Relaxed structures from a DFT study of Co on Al's site in Al7BN8 (Cm)

They can include metastable forms and reference structures, such as a clean host or a free molecule. Learned potentials proposed many of the starting structures, and made any amorphous part.

A periodic cell (Al104B15CoN120, charge +1, atomic moments summing to 1 μB), relaxed in r2SCAN with forces of up to 0.15 eV/Å left:
240
Lattice="9.7746 -9.1373 5.2844 -9.7746 -9.1373 -5.2844 4.8652 -9.1373 -10.5552" pbc="T T T"
Al 0.063 -22.857 -13.136
Al 0.061 -19.791 -13.13
N -1.858 -19.68 -13.065
N -1.876 -16.938 -13.056
Al -4.792 -16.751 -13.113
Al 0.081 -16.768 -13.131
Al 0.065 -13.696 -13.14
N 0.812 -21.322 -12.293
B -2.453 -18.318 -12.255
N 0.647 -18.278 -12.269
N -4.232 -15.227 -12.272
Al -2.402 -15.213 -12.261
N 0.806 -15.231 -12.293
N 2.972 -21.325 -10.679
N -1.914 -18.284 -10.674
N 2.968 -15.228 -10.679
N -1.913 -12.186 -10.684
Al -0.012 -18.282 -10.55
Al -4.897 -15.228 -10.554
Al -0.012 -12.181 -10.559
N 3.164 -24.38 -10.53
Al 0.126 -21.326 -10.533
N 3.128 -18.276 -10.534
N -1.755 -15.239 -10.545
Al 0.124 -15.231 -10.533
N 3.128 -12.179 -10.535
N 5.585 -25.898 -9.631
Al 2.5 -22.882 -9.645
N 5.496 -22.812 -9.635
N 0.609 -19.777 -9.635
Al 2.49 -19.767 -9.644
N 5.492 -19.824 -9.637
N 0.605 -16.781 -9.639
Al 2.487 -16.786 -9.646
N -4.278 -16.727 -9.642
Al -2.398 -16.725 -9.644
N 5.489 -16.723 -9.638
N -4.275 -13.731 -9.641
Al -2.394 -13.741 -9.648
N 0.604 -13.679 -9.64
Al 2.486 -13.671 -9.647
N 5.49 -13.726 -9.635
N 0.608 -10.684 -9.639
Al 2.489 -10.69 -9.644
N 5.485 -10.628 -9.626
Al 4.953 -22.853 -7.855
Al 0.071 -19.812 -7.856
Al 4.953 -19.786 -7.859
Al 9.837 -19.808 -7.852
Al 4.951 -16.764 -7.86
Al 0.069 -16.741 -7.859
Al 9.839 -16.74 -7.852
Al -4.812 -13.69 -7.861
Al 0.069 -13.717 -7.86
Al 4.949 -13.698 -7.857
Al -4.812 -10.667 -7.863
Al 0.07 -10.646 -7.86
N 3.041 -22.969 -7.798
N 7.923 -22.728 -7.803
N 7.918 -19.927 -7.801
N 3.036 -19.675 -7.8
N 3.034 -16.878 -7.803
N -1.849 -16.626 -7.803
N 7.92 -16.628 -7.8
N -1.849 -13.831 -7.805
N 7.92 -13.834 -7.799
N 3.032 -13.579 -7.803
N -6.73 -10.762 -7.787
N 3.032 -10.785 -7.8
Al 4.942 -10.683 -7.847
N -1.85 -10.532 -7.804
N 3.063 -7.496 -7.81
N 0.659 -21.323 -6.991
Al 2.499 -21.319 -6.979
N 5.705 -21.321 -7.014
B 7.333 -21.313 -6.992
N 10.423 -21.322 -6.992
N 0.821 -18.276 -7.018
B 2.451 -18.275 -7.002
N 5.543 -18.275 -6.997
Al 7.383 -18.276 -6.982
N 10.593 -18.274 -7.007
N -4.066 -15.226 -7.019
B -2.436 -15.228 -7.002
N 0.656 -15.228 -6.999
Al 2.497 -15.229 -6.99
N 5.706 -15.231 -7.018
B 7.336 -15.232 -6.998
N 10.431 -15.229 -6.986
B -7.319 -12.17 -6.996
N -4.228 -12.177 -6.997
Al -2.387 -12.182 -6.986
N 0.818 -12.182 -7.018
B 2.447 -12.183 -7
N 5.541 -12.19 -6.991
Al 7.381 -12.198 -6.969
N 5.7 -9.156 -7
N -4.068 -9.129 -7.022
B -2.43 -9.135 -7.005
N 0.657 -9.135 -6.993
Al 2.498 -9.139 -6.982
N 2.981 -18.275 -5.403
N 12.767 -18.265 -5.385
N -1.907 -15.227 -5.405
N 7.864 -15.232 -5.399
N -6.789 -12.153 -5.396
N 2.978 -12.178 -5.403
N -1.916 -9.133 -5.4
N 2.98 -6.09 -5.398
N 3.137 -21.317 -5.251
Al 5.014 -21.319 -5.255
Al 0.128 -18.275 -5.262
Al 4.881 -18.274 -5.282
N 8.02 -18.275 -5.255
Al 9.895 -18.274 -5.252
Al -0.008 -15.226 -5.285
N 3.136 -15.224 -5.265
Al 5.013 -15.227 -5.263
Al 9.762 -15.228 -5.273
Al -4.888 -12.178 -5.28
N -1.751 -12.181 -5.259
Al 0.127 -12.179 -5.261
Al 4.877 -12.186 -5.276
Al -9.75 -9.146 -5.292
Al -4.717 -9.125 -5.26
Al -0.008 -9.133 -5.278
N 3.131 -9.135 -5.255
Al 0.131 -6.089 -5.258
N 8.022 -12.188 -5.247
N -6.641 -9.092 -5.24
Al 5.006 -9.142 -5.243
N 0.618 -19.82 -4.357
Al 2.498 -19.824 -4.366
N 5.497 -19.77 -4.356
Al 7.379 -19.764 -4.367
Al -2.39 -16.782 -4.373
N 5.5 -16.776 -4.364
Al 7.381 -16.784 -4.366
N 0.614 -16.725 -4.368
Al 2.494 -16.716 -4.387
N 10.384 -16.725 -4.351
Al 12.26 -16.719 -4.359
N -4.271 -13.675 -4.361
Al -2.389 -13.673 -4.371
N 0.614 -13.729 -4.367
Al 2.494 -13.733 -4.38
N 5.501 -13.682 -4.36
Al 7.382 -13.679 -4.362
N 10.393 -13.737 -4.352
N -4.279 -10.676 -4.359
Al -2.387 -10.694 -4.367
N 5.497 -10.691 -4.354
Al 7.379 -10.701 -4.354
N 0.61 -10.631 -4.361
Al 2.491 -10.626 -4.367
N -4.279 -7.579 -4.357
Al -2.376 -7.576 -4.364
N 0.611 -7.638 -4.358
Al 2.493 -7.645 -4.364
N 0.615 -4.542 -4.357
Al 2.496 -4.531 -4.361
Al -7.287 -10.62 -4.333
Co -7.197 -7.595 -4.34
Al 0.069 -16.76 -2.595
Al 9.844 -16.762 -2.573
Al 4.963 -16.734 -2.591
Al 0.072 -13.685 -2.593
Al 4.964 -13.715 -2.585
Al 9.85 -13.696 -2.574
Al 0.077 -10.669 -2.582
Al 4.96 -10.647 -2.577
Al 0.078 -7.6 -2.579
Al 4.96 -7.624 -2.577
Al 0.077 -4.576 -2.579
N -1.84 -16.876 -2.527
N 7.926 -16.877 -2.518
N 3.043 -16.614 -2.541
N 3.044 -13.828 -2.533
N -1.841 -13.581 -2.524
N 7.93 -13.58 -2.518
N -1.842 -10.785 -2.525
N 7.927 -10.787 -2.514
N 3.042 -10.532 -2.523
N 3.042 -7.734 -2.52
N -1.845 -7.489 -2.522
N -1.844 -4.694 -2.523
N 3.044 -4.429 -2.514
N 0.83 -15.225 -1.764
B 2.451 -15.227 -1.775
N 0.664 -18.264 -1.72
Al 2.492 -18.238 -1.722
Al -2.368 -15.23 -1.703
N 5.55 -15.228 -1.719
Al 7.395 -15.226 -1.704
N 10.603 -15.232 -1.731
B 12.234 -15.223 -1.712
B -2.423 -12.184 -1.721
N 0.665 -12.182 -1.72
Al 2.504 -12.18 -1.711
N 5.711 -12.184 -1.736
B 7.343 -12.182 -1.715
Al -2.374 -9.14 -1.702
N 0.825 -9.135 -1.739
B 2.456 -9.134 -1.721
N 5.547 -9.136 -1.714
Al 7.388 -9.137 -1.7
B -2.422 -6.09 -1.719
N 0.663 -6.087 -1.717
Al 2.503 -6.084 -1.704
Al -2.376 -3.043 -1.706
N 0.828 -3.038 -1.735
N 2.973 -15.238 -0.186
N 7.869 -12.182 -0.115
N 2.987 -9.136 -0.124
Al 0.176 -15.206 -0.004
Al 4.903 -15.227 -0.007
N 8.024 -15.225 0.025
Al 0.005 -12.177 -0.005
N 3.146 -12.191 0.015
Al 5.025 -12.181 0.021
Al 9.77 -12.182 0.009
Al 0.141 -9.136 0.021
Al 4.887 -9.136 0.002
N 8.025 -9.136 0.026
Al 0.005 -6.088 0
N 3.144 -6.083 0.02
Al 5.021 -6.088 0.024
Al 0.138 -3.043 0.022
Al 2.5 -13.659 0.924
N 5.5 -13.734 0.918
Al 7.389 -13.734 0.916
Al 2.507 -10.691 0.908
N 5.505 -10.634 0.924
Al 7.387 -10.625 0.917
Al 2.506 -7.577 0.91
N 5.504 -7.638 0.923
Al 2.505 -4.596 0.915
Al 9.851 -10.646 2.703
N 7.937 -10.531 2.763
B 7.357 -9.133 3.56

A periodic cell (Al104B15CoN120, charge +3, atomic moments summing to 2.8 μB), relaxed in r2SCAN with forces of up to 0.21 eV/Å left:
240
Lattice="9.7746 -9.1373 5.2844 -9.7746 -9.1373 -5.2844 4.8652 -9.1373 -10.5552" pbc="T T T"
N -1.506 -15.97 -13.645
Al 0.067 -22.852 -13.148
Al 0.072 -19.776 -13.127
Al -4.811 -16.752 -13.109
Al 0.106 -13.612 -13.099
N -1.888 -19.682 -13.022
N 0.803 -21.309 -12.294
N 0.608 -18.217 -12.306
N -4.202 -15.23 -12.294
N 0.869 -15.152 -12.278
Al -2.399 -14.978 -12.242
B -2.584 -18.718 -12.046
N 2.97 -21.325 -10.683
N -1.94 -18.338 -10.714
N 2.984 -15.214 -10.671
N 3.156 -24.361 -10.554
Al -0.011 -18.277 -10.574
Al -4.896 -15.222 -10.562
N -1.746 -15.239 -10.572
N -1.913 -12.139 -10.644
Al 0.117 -21.329 -10.535
N 3.119 -18.277 -10.544
Al 0.14 -15.212 -10.538
N 3.14 -12.161 -10.529
Al -0.012 -12.147 -10.544
Al 2.481 -22.876 -9.654
N 0.595 -19.77 -9.656
Al 2.482 -19.766 -9.653
N 0.591 -16.779 -9.662
Al 2.487 -16.782 -9.659
N -4.28 -16.728 -9.658
Al -2.412 -16.72 -9.669
N -4.266 -13.729 -9.656
Al 2.489 -13.654 -9.653
N 5.452 -25.921 -9.644
N 5.525 -22.83 -9.638
N 5.499 -19.83 -9.641
N 5.491 -16.729 -9.645
Al -2.384 -13.72 -9.64
N 0.603 -13.662 -9.645
N 5.497 -13.724 -9.639
N 0.605 -10.658 -9.63
Al 2.471 -10.681 -9.65
N 5.496 -10.624 -9.637
Al 4.932 -22.84 -7.853
Al 0.074 -19.809 -7.868
Al 4.951 -19.771 -7.861
Al 9.84 -19.768 -7.85
Al 4.948 -16.76 -7.871
Al 0.064 -16.74 -7.877
Al 9.831 -16.724 -7.862
Al -4.809 -13.688 -7.872
Al 0.069 -13.71 -7.867
Al 4.944 -13.703 -7.868
Al -4.811 -10.668 -7.873
Al 4.915 -10.714 -7.878
Al 0.063 -10.636 -7.861
N 3.04 -22.969 -7.81
N 7.922 -19.86 -7.795
N 3.031 -19.67 -7.817
N 3.028 -16.877 -7.821
N -1.854 -16.632 -7.835
N 7.917 -16.606 -7.805
N -1.848 -13.83 -7.811
N 7.925 -13.842 -7.811
N 3.029 -13.569 -7.812
N -6.728 -10.76 -7.814
N 3.028 -10.781 -7.808
N -1.852 -10.518 -7.8
N 3.065 -7.498 -7.802
N 7.947 -22.506 -7.686
N 0.66 -21.321 -7.008
Al 2.499 -21.314 -6.99
N 5.703 -21.299 -7.014
N 10.452 -21.254 -6.963
B 7.353 -21.226 -6.955
N 0.818 -18.272 -7.036
B 2.449 -18.278 -7.028
N 5.537 -18.26 -6.998
Al 7.377 -18.236 -6.979
N 10.592 -18.246 -7.012
N -4.065 -15.226 -7.034
B -2.439 -15.223 -7.018
N 0.653 -15.229 -7.016
Al 2.492 -15.227 -7.022
N 5.702 -15.227 -7.025
B 7.333 -15.239 -7.009
N 10.422 -15.218 -6.989
Al 7.37 -12.27 -6.96
B -7.314 -12.173 -7.01
N -4.228 -12.175 -7.005
Al -2.387 -12.175 -6.995
N 0.817 -12.175 -7.025
B 2.441 -12.179 -7.016
N 5.537 -12.194 -6.993
N 5.739 -9.197 -6.986
N -4.067 -9.128 -7.037
B -2.416 -9.137 -7.014
N 0.66 -9.127 -7.003
Al 2.491 -9.139 -6.988
N 2.983 -18.283 -5.428
N 12.739 -18.265 -5.401
N -1.911 -15.23 -5.421
N 7.855 -15.227 -5.403
N -6.784 -12.17 -5.4
N 2.98 -12.169 -5.418
N -1.876 -9.164 -5.421
N 2.984 -6.09 -5.408
N 3.141 -21.319 -5.265
Al 5.017 -21.306 -5.259
Al 0.121 -18.276 -5.283
Al 4.883 -18.269 -5.287
N 8.016 -18.255 -5.253
Al 9.893 -18.255 -5.255
Al -0.019 -15.229 -5.307
N 3.132 -15.225 -5.294
Al 5.012 -15.229 -5.276
Al 9.754 -15.227 -5.278
Al -4.885 -12.187 -5.291
N -1.757 -12.186 -5.267
Al 0.114 -12.176 -5.276
Al 4.874 -12.19 -5.276
Al 0.016 -9.152 -5.288
N -6.578 -9.15 -5.284
Al -4.661 -9.139 -5.271
N 3.121 -9.14 -5.258
Al 0.154 -6.077 -5.267
N 8.009 -12.202 -5.245
Al 4.977 -9.148 -5.214
Al 2.483 -16.737 -4.47
Al 2.476 -13.718 -4.46
N 0.621 -19.811 -4.372
Al 2.5 -19.829 -4.386
N 5.494 -19.758 -4.36
Al 7.375 -19.735 -4.351
Al -2.398 -16.777 -4.385
N 5.487 -16.765 -4.356
Al 7.375 -16.774 -4.367
N 0.614 -16.725 -4.382
N 10.391 -16.711 -4.353
Al 12.267 -16.711 -4.367
N -4.273 -13.68 -4.371
Al -2.399 -13.678 -4.389
N 0.607 -13.731 -4.382
N 5.486 -13.689 -4.353
Al 7.373 -13.695 -4.357
N 10.38 -13.735 -4.356
N -4.283 -10.69 -4.352
Al -2.381 -10.701 -4.371
Al -7.279 -10.649 -4.361
N 0.613 -10.645 -4.357
Al 2.487 -10.633 -4.364
Co -7.36 -7.766 -4.409
N -4.09 -7.638 -4.396
Al -2.244 -7.602 -4.389
N 0.599 -7.639 -4.362
Al 2.486 -7.643 -4.37
N 0.623 -4.531 -4.364
Al 2.503 -4.527 -4.371
Al 7.369 -10.751 -4.309
N 5.494 -10.697 -4.349
Al 0.047 -16.791 -2.62
Al 9.843 -16.755 -2.579
Al 4.973 -16.725 -2.585
N 3.013 -16.57 -2.572
N 3.007 -13.89 -2.568
Al 0.041 -13.659 -2.619
Al 4.963 -13.726 -2.58
Al 9.845 -13.697 -2.577
Al 0.073 -10.666 -2.581
Al 4.951 -10.654 -2.568
Al 0.095 -7.598 -2.569
Al 4.959 -7.623 -2.583
Al -4.552 -7.517 -2.648
Al 0.109 -4.568 -2.579
N -1.842 -16.863 -2.537
N 7.917 -16.864 -2.517
N -1.853 -13.577 -2.536
N 7.916 -13.586 -2.517
N -1.852 -10.78 -2.524
N 7.927 -10.794 -2.506
N 3.039 -10.563 -2.521
N 3.042 -7.745 -2.533
N -1.828 -7.474 -2.511
N -1.801 -4.665 -2.505
N 3.048 -4.428 -2.525
B 2.333 -15.229 -2.233
N 0.877 -15.228 -1.803
N 0.669 -18.264 -1.721
Al 2.494 -18.262 -1.741
Al -2.386 -15.224 -1.718
N 5.506 -15.223 -1.662
Al 7.388 -15.223 -1.696
N 10.609 -15.229 -1.74
B 12.231 -15.223 -1.715
B -2.43 -12.178 -1.723
N 0.655 -12.191 -1.72
Al 2.485 -12.199 -1.702
N 5.699 -12.194 -1.734
B 7.346 -12.19 -1.709
Al -2.375 -9.13 -1.71
N 0.83 -9.142 -1.74
B 2.457 -9.139 -1.719
N 5.547 -9.138 -1.726
Al 7.386 -9.133 -1.708
N 0.679 -6.084 -1.718
Al 2.516 -6.088 -1.712
B -2.373 -6.039 -1.7
Al -2.353 -3.01 -1.699
N 0.842 -3.028 -1.74
N 7.879 -12.169 -0.123
N 2.993 -9.139 -0.135
Al 0.151 -15.205 -0.015
N 8.047 -15.204 0.02
Al 0.001 -12.178 -0.002
N 3.156 -12.223 0.021
Al 5.046 -12.175 0.03
Al 9.782 -12.172 -0.006
Al 0.137 -9.139 0.017
Al 4.891 -9.127 -0.007
N 8.024 -9.127 0.014
Al 0.018 -6.088 -0.001
N 3.146 -6.091 0.012
Al 5.02 -6.09 0.011
Al 0.145 -3.048 0.013
Al 5.105 -15.241 0.115
Al 7.454 -13.708 0.938
Al 2.518 -10.669 0.908
N 5.505 -10.622 0.921
Al 7.389 -10.613 0.91
Al 2.506 -7.58 0.905
N 5.502 -7.633 0.916
Al 2.509 -4.609 0.903
N 3.338 -15.297 0.977
N 5.569 -13.687 0.966
Al 2.494 -13.53 1.11
Al 9.859 -10.647 2.686
N 7.947 -10.51 2.752
B 7.344 -9.124 3.551
Al 9.744 -9.171 5.254

A periodic cell (Al104B15CoN120, charge +2), relaxed in r2SCAN with forces of up to 0.13 eV/Å left:
240
Lattice="9.7746 -9.1373 5.2844 -9.7746 -9.1373 -5.2844 4.8652 -9.1373 -10.5552" pbc="T T T"
N -1.737 -16.575 -13.255
Al 0.072 -22.862 -13.142
Al 0.067 -19.784 -13.118
Al -4.751 -16.761 -13.107
Al 0.081 -13.659 -13.124
N -1.887 -19.698 -13.008
N 0.806 -21.32 -12.295
N 0.63 -18.248 -12.291
N -4.217 -15.226 -12.274
N 0.842 -15.19 -12.289
Al -2.392 -15.101 -12.263
B -2.565 -18.672 -12.061
N 2.972 -21.329 -10.685
N -1.936 -18.349 -10.692
N 2.978 -15.223 -10.679
N -1.908 -12.167 -10.669
Al -0.008 -18.289 -10.569
Al -4.893 -15.226 -10.554
N -1.748 -15.244 -10.554
Al -0.008 -12.168 -10.557
N 3.197 -24.383 -10.546
Al 0.128 -21.34 -10.533
N 3.122 -18.28 -10.542
Al 0.133 -15.225 -10.542
N 3.137 -12.172 -10.535
Al 2.51 -22.89 -9.652
Al 2.487 -19.771 -9.651
N 0.591 -16.788 -9.657
Al 2.485 -16.787 -9.658
Al -2.408 -16.729 -9.66
Al 2.488 -13.666 -9.655
Al 2.489 -10.684 -9.652
N 5.611 -25.902 -9.633
N 5.506 -22.809 -9.635
N 0.601 -19.781 -9.649
N 5.496 -19.825 -9.642
N -4.279 -16.734 -9.647
N 5.493 -16.726 -9.641
N -4.269 -13.731 -9.643
Al -2.388 -13.733 -9.649
N 0.605 -13.674 -9.647
N 5.497 -13.725 -9.637
N 0.615 -10.672 -9.642
N 5.491 -10.624 -9.621
Al 4.947 -22.849 -7.854
Al 0.077 -19.817 -7.863
Al 4.956 -19.784 -7.862
Al 9.843 -19.792 -7.855
Al 4.95 -16.77 -7.867
Al 0.065 -16.748 -7.874
Al 9.842 -16.736 -7.857
Al -4.812 -13.686 -7.863
Al 0.067 -13.716 -7.871
Al 4.945 -13.714 -7.866
Al -4.811 -10.662 -7.863
Al 4.915 -10.72 -7.859
Al 0.07 -10.641 -7.868
N 3.044 -22.973 -7.799
N 7.934 -22.618 -7.751
N 7.925 -19.898 -7.8
N 3.036 -19.675 -7.81
N 3.031 -16.883 -7.817
N -1.852 -16.639 -7.823
N 7.924 -16.622 -7.8
N 7.93 -13.852 -7.804
N -1.85 -13.832 -7.809
N 3.03 -13.579 -7.812
N 3.026 -10.793 -7.805
N -6.729 -10.735 -7.781
N -1.851 -10.524 -7.805
N 3.099 -7.515 -7.816
N 0.664 -21.328 -7
Al 2.505 -21.318 -6.979
N 5.705 -21.313 -7.014
B 7.349 -21.282 -6.985
N 10.44 -21.292 -6.983
N 0.82 -18.28 -7.031
B 2.451 -18.283 -7.021
N 5.542 -18.273 -6.997
Al 7.382 -18.263 -6.982
N 10.603 -18.263 -7.01
B 7.339 -15.251 -7.006
N -4.065 -15.226 -7.028
B -2.44 -15.225 -7.013
N 0.652 -15.233 -7.016
Al 2.492 -15.234 -7.016
N 5.707 -15.238 -7.023
N 10.438 -15.229 -6.986
Al 7.373 -12.272 -6.956
B -7.321 -12.158 -6.992
N -4.229 -12.172 -6.998
Al -2.389 -12.178 -6.995
N 0.814 -12.18 -7.027
B 2.441 -12.185 -7.014
N 5.538 -12.209 -6.99
N 5.727 -9.217 -6.97
N -4.079 -9.124 -7.024
B -2.421 -9.134 -7.009
N 0.667 -9.133 -7.003
Al 2.503 -9.142 -6.989
N 2.986 -18.281 -5.42
N 12.777 -18.262 -5.39
N -1.912 -15.228 -5.417
N 7.866 -15.24 -5.399
N 2.977 -12.177 -5.416
N -6.79 -12.135 -5.384
N -1.895 -9.149 -5.415
N 2.987 -6.089 -5.399
N 3.143 -21.312 -5.25
Al 5.021 -21.315 -5.256
Al 0.124 -18.281 -5.278
Al 4.885 -18.278 -5.285
N 8.024 -18.268 -5.257
Al 9.899 -18.267 -5.258
Al -0.018 -15.232 -5.307
N 3.134 -15.227 -5.29
Al 5.013 -15.235 -5.273
Al 9.766 -15.236 -5.276
Al -4.891 -12.176 -5.284
N -1.764 -12.179 -5.265
Al 0.111 -12.175 -5.277
Al 4.873 -12.198 -5.274
Al -9.747 -9.144 -5.291
Al -4.699 -9.109 -5.255
Al 0.006 -9.143 -5.288
N 3.124 -9.142 -5.256
Al 0.153 -6.084 -5.263
N 8.02 -12.215 -5.242
Al 4.981 -9.154 -5.21
N -6.639 -9.043 -5.21
N 0.623 -19.816 -4.362
Al 2.502 -19.819 -4.368
N 5.498 -19.766 -4.354
Al 7.38 -19.755 -4.364
Al -2.395 -16.783 -4.388
N 5.493 -16.775 -4.36
Al 7.378 -16.787 -4.367
N 0.614 -16.728 -4.386
Al 2.487 -16.732 -4.449
N 10.401 -16.724 -4.354
Al 12.278 -16.72 -4.363
N -4.274 -13.673 -4.368
Al -2.398 -13.675 -4.385
N 0.603 -13.73 -4.389
Al 2.477 -13.727 -4.445
N 5.493 -13.694 -4.356
Al 7.378 -13.704 -4.354
N 10.402 -13.748 -4.357
N -4.301 -10.672 -4.352
Al -2.395 -10.691 -4.371
N 0.608 -10.641 -4.364
Al 2.484 -10.634 -4.367
N -4.171 -7.592 -4.378
Al -2.31 -7.584 -4.38
N 0.609 -7.641 -4.362
Al 2.491 -7.645 -4.366
N 0.626 -4.535 -4.359
Al 2.505 -4.525 -4.361
Al 7.372 -10.758 -4.312
N 5.496 -10.707 -4.345
Al -7.288 -10.6 -4.327
Co -7.174 -7.524 -4.32
Al 0.051 -16.779 -2.622
Al 9.849 -16.761 -2.579
Al 4.97 -16.723 -2.591
N 3.018 -16.573 -2.575
N 3.013 -13.873 -2.572
Al 0.046 -13.667 -2.622
Al 4.964 -13.728 -2.583
Al 9.858 -13.704 -2.578
Al 0.073 -10.666 -2.586
Al 4.95 -10.657 -2.567
Al -4.689 -7.564 -2.619
Al 0.09 -7.598 -2.575
Al 4.959 -7.626 -2.576
Al 0.095 -4.571 -2.579
N -1.84 -16.873 -2.542
N 7.925 -16.875 -2.52
N -1.851 -13.582 -2.535
N 7.932 -13.591 -2.518
N -1.851 -10.784 -2.528
N 7.931 -10.8 -2.504
N 3.038 -10.556 -2.526
N 3.043 -7.738 -2.525
N -1.828 -7.483 -2.52
N -1.82 -4.679 -2.518
N 3.046 -4.417 -2.51
B 2.363 -15.222 -2.126
N 0.853 -15.224 -1.82
N 0.668 -18.254 -1.72
Al 2.491 -18.219 -1.709
Al -2.365 -15.233 -1.709
N 5.536 -15.226 -1.696
Al 7.394 -15.229 -1.698
N 10.622 -15.238 -1.738
B 12.247 -15.217 -1.709
B -2.426 -12.182 -1.723
N 0.655 -12.19 -1.727
Al 2.489 -12.195 -1.708
N 5.704 -12.196 -1.737
B 7.35 -12.195 -1.708
Al -2.375 -9.131 -1.711
N 0.83 -9.14 -1.74
B 2.456 -9.137 -1.716
N 5.547 -9.142 -1.72
Al 7.387 -9.142 -1.706
B -2.397 -6.065 -1.714
N 0.674 -6.084 -1.717
Al 2.511 -6.082 -1.705
Al -2.363 -3.028 -1.706
N 0.837 -3.026 -1.733
N 7.877 -12.181 -0.12
N 2.99 -9.135 -0.13
Al 0.216 -15.203 -0.015
N 8.05 -15.216 0.017
Al 0.004 -12.176 -0.006
N 3.151 -12.198 0.011
Al 5.034 -12.181 0.024
Al 9.78 -12.18 0.002
Al 0.138 -9.136 0.018
Al 4.889 -9.134 -0.002
N 8.026 -9.136 0.017
Al 0.013 -6.089 -0.001
N 3.147 -6.08 0.019
Al 5.021 -6.087 0.017
Al 0.144 -3.044 0.021
N 3.059 -15.222 0.123
Al 4.971 -15.229 0.051
N 5.531 -13.713 0.941
Al 7.418 -13.731 0.923
Al 2.513 -10.682 0.907
N 5.509 -10.63 0.919
Al 7.391 -10.624 0.911
Al 2.508 -7.576 0.907
N 5.504 -7.636 0.917
Al 2.509 -4.595 0.911
Al 2.505 -13.609 1.003
Al 9.859 -10.641 2.696
N 7.948 -10.52 2.755
B 7.362 -9.13 3.547

A periodic cell (Al41B6CoN48, charge +3, net moment 3 μB), relaxed in HSE06 with forces of up to 0.28 eV/Å left:
96
Lattice="9.7657 0 0.0055 4.8829 -9.1373 0.0027 -0.0177 0 -10.5579" pbc="T T T"
Al 5.074 -0.019 -10.55
Al 9.949 -6.129 -10.455
N 8.004 -3.101 -10.538
Al 9.892 -3.075 -10.535
Co 7.251 -7.788 -9.683
N 10.541 -7.654 -9.673
Al 12.38 -7.621 -9.67
Al 7.357 -1.563 -9.655
N 5.424 -7.667 -9.65
N 8.189 -6.169 -9.582
Al 2.525 -4.606 -9.638
N 5.505 -4.565 -9.642
N 10.417 -4.579 -9.596
N 5.464 -1.573 -9.63
Al 2.461 -1.527 -9.639
N 10.358 -1.515 -9.633
Al 7.338 -4.405 -9.455
N 8.256 -6.829 -8.38
Al 10.068 -7.531 -7.929
Al 4.939 -4.57 -7.854
Al 9.785 -1.562 -7.868
Al 4.952 -7.622 -7.821
N 12.82 -7.493 -7.786
N 3.052 -4.712 -7.792
Al 9.848 -4.514 -7.827
N 7.884 -1.6 -7.799
Al 4.945 -1.498 -7.847
N 7.914 -4.231 -7.694
N 2.989 -1.407 -7.748
N 10.362 -9.08 -7.02
Al 12.232 -9.119 -6.976
N 5.559 -6.099 -7.014
B 12.246 -6.057 -6.972
N 10.639 -6.037 -7
Al 7.354 -5.848 -6.983
Al 2.487 -3.118 -6.951
N 5.682 -3.022 -7.01
B 7.334 -2.964 -6.962
N 10.425 -3.022 -6.966
N 0.85 -0.059 -6.992
B 2.289 -0.459 -6.774
N 12.735 -6.096 -5.402
N 7.843 -3.007 -5.377
N 2.936 -0.086 -5.447
Al 4.858 -6.097 -5.289
N 8.009 -6.115 -5.318
Al 9.893 -6.098 -5.268
Al 4.991 -3.047 -5.258
Al 9.741 -3.043 -5.257
Al 4.863 -0.015 -5.294
N 7.973 -0.006 -5.255
N 3.115 -3.073 -5.238
Al 0.066 -0.026 -5.23
Al 7.331 -7.621 -4.484
Al 12.227 -7.651 -4.374
N 5.471 -7.606 -4.385
N 10.336 -7.648 -4.367
Al 2.466 -4.558 -4.362
N 5.49 -4.605 -4.378
Al 7.364 -4.583 -4.433
N 5.46 -1.498 -4.364
N 10.346 -4.558 -4.349
Al 2.466 -1.626 -4.311
N 10.362 -1.555 -4.337
Al 7.34 -1.486 -4.345
Al 4.911 -7.672 -2.613
Al 9.831 -7.61 -2.589
N 7.871 -7.457 -2.596
N 7.878 -4.781 -2.563
Al 9.832 -4.61 -2.575
Al 4.915 -4.542 -2.614
Al 4.944 -1.548 -2.584
Al 9.814 -1.54 -2.571
N 12.773 -7.761 -2.526
N 3.008 -4.454 -2.518
N 3.025 -1.668 -2.498
N 7.898 -1.421 -2.511
B 7.199 -6.116 -2.246
N 5.752 -6.113 -1.808
N 5.691 -0.012 -1.759
N 10.376 -6.111 -1.67
Al 12.246 -6.11 -1.707
B 2.438 -3.067 -1.714
N 5.527 -3.068 -1.724
Al 7.354 -3.079 -1.703
N 10.572 -3.071 -1.731
N 0.653 -0.013 -1.734
Al 2.476 -0.011 -1.74
B 7.329 -0.032 -1.737
N 7.874 -0.049 -0.162
N 2.978 -3.053 -0.122
Al 5.036 -6.078 -0.022
N 12.942 -6.09 -0.001
Al 4.874 -3.057 -0.011
Al 9.741 -0.068 -0.037
N 3.171 -0.022 0.002
